crystal  space group  case  method  result
rhodium tin sulfide RhSnS  P-1  -  DFT (r2SCAN)  lattice constant a 6.209 Å; unit-cell edge length b 6.233 Å; c-axis lattice parameter 6.264 Å
V3Cr intermetallic  Immm  (010) face, film 8.3 angstroms in thickness  vdW-DF-cx  electronic DOS in a window of about ±0.2 eV centered on the Fermi energy 1.287 states/eV per atom
ZrS2Br2  C2/m  two-dimensional (2D) nanosheet, layer number N = 1  rVV10  calculated lowest direct bandgap 1.635 eV
Sc4CN  P2/m  point defect v_Sc^0 (next to 1 C and 2 N), 24-atom cell, chemical potentials of the pure elements  r2SCAN+D3(BJ)  E_form 3.3 eV
ordered Mg0.4Cd0.6Te  Imm2  (100) face, film 9.2 angstroms in thickness  DFT (r2SCAN)  ionization potential (IP) 5.8 eV
VPd5 intermetallic  Cmmm  -  DFT (r2SCAN)  magnetic moment per atom 0.2 μ_B/atom
A15 Nb3Si  Pm-3n  Cd substituting for Si, 1 in 8  DFT-PBEsol  electronic DOS in a window of about ±0.4 eV centered on the Fermi energy 1.071 states/eV per atom
PdAu3In3Sn3 intermetallic  P3m1  (11-20) face, film 8.9 angstroms in thickness  hybrid DFT (HSE06)  WF 4.3 eV
GaAlP2  P2/m  (001) surface, 6.5 Å film  HISS  electron affinity (EA) 2.9 eV
hafnium zirconium gallium oxide Hf3Zr3Ga2O2  Cm  -  HSEsol+SOC  calculated electronic band gap 0.0 eV
scandium indium aluminum nitride ScIn2AlN4  Amm2  point defect Mg_Sc, substitution level 1/4  DFT (r2SCAN)  substitution energy 3.7 eV
tetragonal zircon BiVO4  I41/amd  Li substituting for V, 12.5% Li  GAM  net magnetic moment of the simulation cell (spin only) 2 μ_B; max. atomic spin moment ms 0.299 μ_B